Computed values

When an O atom (bonded to 1 In, 1 Ga and 2 Zn; 3.80 Å from the defect) at interstitial H (charge -1; as a hydroxyl; nearest metals Ga at 2.3 Å, Ga at 2.4 Å, Zn at 2.4 Å, In at 2.6 Å and Zn at 2.7 Å) in non-crystalline InGaZnO4 is calculated with HSE06 on r²SCAN geometries (remark: such values missed their lab check; a learned potential made the glass; it may ionize in a larger cell; metals trap two of the electrons, and in HSE06 such forms are almost never as stable as charge +1; includes a lasting rearrangement of the glass; the sign means little, as η is near 1), the quadrupole coupling C_Q of ¹⁷O is 2.37 MHz.
When La-doped wurtzite AlN with La on 33.3% of cation sites ((0001) film at 0% biaxial strain, one quasi-random Al32La16N48 cell) is calculated with r²SCAN+rVV10 (remark: not checked against measurements), the lattice constant a is 3.377 Å and the lattice constant c is 5.401 Å.
When the reaction [C4H12NSi]* + Mo(MeCp)(CO)2(NO) → [C4H12NSi]Mo(MeCp)(CO)(NO)* + CO (Mo(MeCp)(CO)2(NO) = dicarbonyl(methylcyclopentadienyl)(nitrosyl)molybdenum) at a full inhibitor layer of bis(dimethylamino)dimethylsilane (bound by SiMe2(NMe2)2 + H* → SiC4H12N* + C2H7N; 1.8 per nm²), less one molecule per cell, on amorphous Al2O3 surface bearing 7.2 OH groups per nm² (1.11 nm² cell, gas at 10 Pa) is calculated with transition-state theory on ωB97M-V//r²SCAN+rVV10 (remark: not checked against measurements; an unconfirmed saddle; one patch of a glass that a learned potential made; the slab has a lower form; with estimated vibrations), the log10 of the rate constant of the reaction from the adsorbed state in s⁻¹ (250 °C) is -8.2.
When boron substituting for carbon adjacent to hydrogen at an interstitial site in 4H-SiC (4H polytype, charge -1, spin 1/2, on the quasi-cubic site of C, about Cs symmetry, nucleus: B with 1 H at 1.31 Å and 4 Si at 1.93 to 1.99 Å, part of the defect, 1.31 Å from the atom with the most spin) is calculated with PBEsol on HSE06 geometries (remark: this charge is never the stable one; rough, as it's sensitive to the k-mesh), the isotropic ¹¹B hyperfine coupling a is 24.7 MHz and the axial ¹¹B hyperfine coupling b (A∥ = a + 2b) is 2.38 MHz.
When the initial uptake of tetrakis(ethylmethylamido)hafnium after the inhibitor acetic acid (100 Pa; a layer with a one-molecule gap in each cell wherever it stays) on bare W(110) surface versus an amorphous Si3N4 surface with 4.3 NH2 per nm² and 4.3 NH per nm² (precursor at 10 Pa) is calculated with transition-state theory on optB88-vdW//r²SCAN+rVV10 (no better than guessing on published processes) (remark: r2SCAN+rVV10 missed its lab check on sticking probabilities; first steps on ideal surfaces, not a film's selectivity; one patch of a glass that a learned potential made; the slab has a lower form; this approach missed its lab check on selectivity; uptake on Si3N4 may be too low; uptake on W(110) is rough), the log10 of the uptake rate on W(110) over that on Si3N4 (150 °C) is -17.8, the log10 of the uptake rate on W(110) over that on Si3N4 (250 °C) is -14.8 and the log10 of the uptake rate on W(110) over that on Si3N4 (350 °C) is -12.7.
When titanium substituting for silicon adjacent to hydrogen at an interstitial site in β-Si3N4 (charge -2, spin 1/2, about Cs symmetry, nucleus: N with 2 Si at 1.69 Å and 1 Ti at 2.07 Å, 2.07 Å from the atom with the most spin) is calculated with hybrid DFT (HSE06), the net p spin on the atom (in its PAW sphere) is -0.006 electrons.
When Sn migration by the vacancy mechanism in MnP-type NiSi in Pnma (path: the lowest for long-range travel along one line, on Ni's site, paired with a vacancy of Ni) is calculated with RPBE (remark: a rival form or path lies close; not checked against measurements), the lowest principal value of the saddle's elastic dipole less the ground state's orientation average (positive if it expands the crystal) is -1.2 eV, the middle principal value of the saddle's elastic dipole less the ground state's orientation average (positive if it expands the crystal) is 4.3 eV and the highest principal value of the saddle's elastic dipole less the ground state's orientation average (positive if it expands the crystal) is 11.3 eV.
When the gas-phase reaction IrBr3 → IrBr2 + Br is calculated with ωB97M(2)//PBE0-D3(BJ) (remark: not checked against measurements; a ground state's spin is unsure; spin-orbit coupling is treated only roughly), the bond dissociation enthalpy at 298 K is 210.0 kJ/mol.
When the elementary step O2_ads → 2 O_ads at the Al-terminated RuAl(100) surface is calculated with harmonic transition-state theory on rev-vdW-DF2 (remark: this method missed its lab check on barriers; it probably has a faster way to split; the saddle is mainly another motion than the bond's breaking), the log10 of the forward rate constant in s⁻¹ (200 °C) is 11.9, the log10 of the forward rate constant in s⁻¹ (300 °C) is 11.9, the log10 of the forward rate constant in s⁻¹ (400 °C) is 12.0, the log10 of the backward rate constant in s⁻¹ (300 °C, per site at unit coverages) is -19.8 and the log10 of the reaction probability per collision from the gas (300 °C) is 0.0.
We ran ωB97M-V//r²SCAN+rVV10 on the etch step (*O)2SiF2 + HF(g) + HF(g) → (*O)SiF3 + *OH + HF(g) (HF breaking the Si-O back bond, with a second HF as the proton's relay; once the site has reacted with 1 HF) on OH-covered SiO2 (101) surface (α-cristobalite model) with 4.9 (Si-O)3Si-OH groups per nm² (1.63 nm² cell) (remark: r2SCAN+rVV10 missed its lab check on barriers; a higher saddle may lie on the way) and found that its activation barrier (from the adsorbed state) is 1.49 eV, its transition-state energy (relative to the separated reactants) is 0.26 eV and its reverse barrier (from the adsorbed products) is 1.07 eV.
When NaCl-type AlN with Ga substituting 66.7% of the cations (stress-free, one quasi-random Ga32Al16N48 cell) is calculated with HSE06 on r²SCAN+rVV10 geometries (remark: the same calculation in r2SCAN+rVV10 missed its lab check), the energy relative to the wurtzite phase is 770.9 meV per formula unit.
When the reaction MoO2Cl2 → MoO2Cl* + Cl* (dissociative adsorption) on bare Si(100), with buckled dimers (p(2×2)) (1.18 nm² cell) is calculated with HSE06-D3(BJ)//r²SCAN+rVV10 (remark: not checked against measurements), the reaction energy (from the separated reactants to the product) is -4.12 eV.
We ran r²SCAN-D4/SMD//B3LYP-D4 on the aqueous cleavage of the B-O bond of B(OH)2-OPO(OH)2 (a cluster model of borophosphosilicate glass) by water (3 further explicit waters, in pure water, associative path) (remark: this method missed its lab check) and found that its Gibbs energy barrier at 25 °C (largest rise from the reactants or any minimum reached first) is 27.9 kJ/mol and its log10 of the Eyring rate per bond in s⁻¹ (25 °C, in pure water) is 7.9.
When F-decorated O vacancy near the interface of amorphous SiO2 on amorphous InGaZnO4 (interface model 2) (0.5 Å into the amorphous InGaZnO4 from interface 1) is calculated with hybrid DFT (HSE06) (remark: one site in one model), the net spin moment (charge state +1) is 0.00 μB, the length of the F atom's shortest bond, to Si (charge state +1) is 1.615 Å and the intrinsic atomic orbital (IAO) charge of the F atom (charge state +1) is -0.54 e.
When Ga-doped wurtzite Al0.67Sc0.33N with Ga on 16.7% of cation sites (stress-free, one quasi-random Al24Sc16Ga8N48 cell) is calculated with hybrid DFT (HSE06) (remark: the same calculation in r2SCAN+rVV10 missed its lab check), the optical permittivity perpendicular to c is 4.89 and the optical permittivity along c is 5.10.
We ran rev-vdW-DF2 on atomic carbon on Rh(100) (1.7 C atoms/nm², most stable site) and found that its height of C above the clean surface's top atoms is 0.27 Å, its distance from C to the nearest Rh is 1.99 Å and its Bader charge of C is -0.51 e.
We ran LC-ωPBE-D3(BJ)/SMD//B3LYP-D4 on the hydrolytic cleavage of the Si–H bond in SiH2(SiH3)-H (a cluster representing silicon) in liquid water (3 further explicit waters, in pure water, direct path with no adduct) (remark: this method missed its lab check; the change with temperature is unreliable) and found that its log10 of the Eyring rate per bond in s⁻¹ (80 °C, in pure water) is -7.3 and its log10 of the Eyring rate per bond in s⁻¹ (160 °C, in pure water) is -5.1.
When S substituting for Sc at the coincidence interface of Al3Sc(111) with Ru(0001) (substituting on the most open Sc site, one solute atom per 0.87 nm², matched at 3:13 surface cells, rotated by 16.1°, Ru strained by 2.7% and 2.7%) is calculated with DFT (r2SCAN) (remark: not checked against measurements; an idealized interface, with no sites tried inside the Ru; the solute relaxes over 1 Å off that site), the segregation energy from a substitutional site in bulk Al3Sc (negative if bound) is -0.93 eV.
When the a fault with a vector of about [0.28 -0.32 0.39], which began as the antiphase boundary on (2 3 1) with displacement vector 1/2[1 -1 1] in CsCl-type IrAl is calculated with PBEsol + Landauer transport (remark: the same calculation in r2SCAN missed its lab check on pure metals' clean boundaries; it slid to another displacement vector as it relaxed), the specific resistance is 4.95 fΩ m², the mean electron reflection probability is 61.9 % and the Landauer conductance per area is 0.1250 ×10¹⁵ S/m².
When carbon substituting for sulfur in tungstenite (WS2) in #194 (2H polytype, at the measured lattice, charge 0, atom: W with 1 C at 2.02 Å and 5 S at 2.41 to 2.44 Å, 2.0 Å from the defect) is calculated with HSE06 ΔSCF on r²SCAN geometries (remark: such values missed their lab check, which had only other elements), the core-level W 4f binding-energy shift (relative to the perfect crystal) is -0.18 eV.
When tetragonal SrNiSi3 in #107 (r2SCAN structure) is calculated with r²SCAN with spin–orbit coupling, the ballistic conductance per area (across the (001) plane) is 0.347 ×10¹⁵ S/m², the ballistic conductance per area (across the (100) plane) is 0.526 ×10¹⁵ S/m², the ballistic conductance per area (across the (110) plane) is 0.536 ×10¹⁵ S/m², the ballistic conductance per area (across the (101) plane) is 0.512 ×10¹⁵ S/m² and the ballistic conductance per area (across the (111) plane) is 0.528 ×10¹⁵ S/m².
We ran DFT (r2SCAN) on an interstitial N2 molecule in 1:1:2 amorphous In-Ga-Zn oxide (ratio In:Ga:Zn) (at a site beside a void where it rests at charge 0 as an N2 molecule, with N bonded to no metal, and N bonded to no metal, Fermi level at the conduction band minimum, against N2 gas) (remark: a learned potential made the glass; not checked against measurements; without dispersion; one site in one model) and found that its formation energy (charge 0) is 0.33 eV.
When a Ga atom (neighbours O at 1.89, 1.91, 1.94, 2.00 and 2.04 Å; nearest metal Zn at 2.99 Å; 4.45 Å from the defect) at an O vacancy (charge +1; the missing O was bonded to 2 Ga and 1 Zn; nearest metals Ga at 1.6 Å, Zn at 2.0 Å, Ga at 2.5 Å, Ga at 2.8 Å and Ga at 3.2 Å) in amorphous GaZnO_x (Ga/Zn = 5/1) is calculated with LAK on r²SCAN geometries (remark: a learned potential made the glass; this form is never the stable one in HSE06), the net s spin on the atom (in its PAW sphere) is 0.005 electrons, the net p spin on the atom (in its PAW sphere) is 0.003 electrons and the net d spin on the atom (in its PAW sphere) is 0.001 electrons.
We ran DFT (r2SCAN) on a Zn atom (bonded to 4 O; 2.47 Å from the defect) at an O vacancy holding two H (charge +2; as one H on metal and a hydroxyl; the missing O was bonded to 2 In and 2 Zn; nearest metals Zn at 2.0 Å, In at 2.1 Å, In at 2.6 Å, Zn at 3.0 Å and Zn at 3.0 Å) in amorphous In-Zn oxide (In:Zn = 1:2) (remark: not checked against measurements; a learned potential made the glass; without the cell's charged background, about 0.2 eV higher per unit of positive charge; with the core hole its sign may differ) and found that its initial-state Zn 1s binding-energy shift (relative to its element's mean in the defect-free film) is 0.67 eV and its initial-state Zn 1s binding-energy shift (relative to the same atom without the defect) is 0.04 eV.
When the dissociative attachment process e + MoBr3 → Br⁻ + MoBr2 in the gas phase is calculated with ωB97M-V//ωB97X-D3(BJ) (remark: not checked against measurements), the thermochemical threshold energy at 0 K is -0.04 eV.
When the reaction C6H9* + H2 → hexyne + H* at a full inhibitor layer of 3-hexyne (bound by hexyne → C6H9* + ½ H2; 2.7 per nm²) on Cu(111) (clean surface) (1.48 nm² cell, gas at 10 Pa) is calculated with transition-state theory on optB88-vdW//r²SCAN+rVV10 (remark: r2SCAN+rVV10 missed its lab check on layers' densities and losses; a higher saddle may lie on the way; the loss may only thin the layer), the log10 of the net rate per site in s⁻¹, ignoring competing reactions (150 °C) is -6.2, the log10 of the net rate per site in s⁻¹, ignoring competing reactions (250 °C) is -4.4, the log10 of the net rate per site in s⁻¹, ignoring competing reactions (350 °C) is -3.2 and the log10 of the net rate per site in s⁻¹, ignoring competing reactions (450 °C) is -2.3.
When the reaction Cu(C2H5)* → Cu(C2H4)* + H* on Al-terminated θ-CuAl2(001) is calculated with harmonic transition-state theory on rev-vdW-DF2 (remark: this method missed its lab check on barriers; the barrier may be too low, as DFT didn't follow the whole path), the log10 of the forward rate constant in s⁻¹ (200 °C) is 4.8, the log10 of the forward rate constant in s⁻¹ (300 °C) is 6.1, the log10 of the forward rate constant in s⁻¹ (400 °C) is 7.1 and the log10 of the backward rate constant in s⁻¹ (300 °C, per site at unit coverages) is 7.5.
We ran HSE06-D3(BJ)//r²SCAN+rVV10 on the reaction In* + 3 F* + SiCl4(g) → In vacancy + InF2Cl(g) + SiFCl3(g) at a top In atom (originally bonded to 6 F) on InF3 surface with (01-12) orientation (1.17 nm² cell) (remark: r2SCAN+rVV10 missed its lab check on which materials etch) and found that its overall reaction energy per atom removed is 3.70 eV.
When a Zn atom (bonded to 3 O; to 4 O without the defect; 2.27 Å from the defect) at an O vacancy (charge 0; the missing O was bonded to 3 In and 1 Zn; nearest metals In at 1.7 Å, In at 2.1 Å, Zn at 2.3 Å, In at 2.4 Å and Zn at 3.3 Å) in amorphous mixed oxide of indium, gallium and zinc in the atomic proportions 4:1:1 is calculated with HSE06 on r²SCAN geometries (remark: such values missed their lab check; a learned potential made the glass; it may ionize in a larger cell), the quadrupole coupling C_Q of ⁶⁷Zn is 39.5 MHz.
We ran HSE06 on r²SCAN+rVV10 geometries on P42/nmc-phase ZrO2 whose cation sites are 18.8% La and whose O sites are 4.69% vacant, the vacancies compensating the dopant (stress-free, one quasi-random Zr26La6O61 cell) (remark: not checked against measurements; the tetragonal cell is distorted, and is tetragonal only on average; nearer to cubic than to tetragonal) and found that its calculated band gap (counting any defect levels) is 5.18 eV.
We ran DFT (PBEsol) on layered h-GaN (constrained flat) with 12.5 cat.% Be and charge-compensating nitrogen vacancies (4.17% of N sites) (stress-free, one quasi-random Ga42Be6N46 cell) (remark: the same calculation in HSE06 missed its lab check) and found that its calculated band gap (counting any defect levels) is 0.81 eV.
When the reaction Hf(NMe2)4 → C8H23HfN4* + H* (by C-H scission; Hf(NMe2)4 = tetrakis(dimethylamido)hafnium) at a full inhibitor layer of isopropanol (bound by iPrOH → C3H7O* + ½ H2; 4.0 per nm²) on W(110) (clean surface) (1.48 nm² cell, gas at 10 Pa) is calculated with transition-state theory on r²SCAN+rVV10 (remark: not checked against measurements; other bonds change too; with estimated vibrations), the log10 of the reverse rate constant in s⁻¹ (250 °C) is -0.3.